First-principles data

Hf2ZrTiO8 (I-4) by DFT (PBEsol) → mean electron mass 2.90 m_e
CdZrO3 (R3c) by DFT (PBEsol) → mean electron mass 0.41 m_e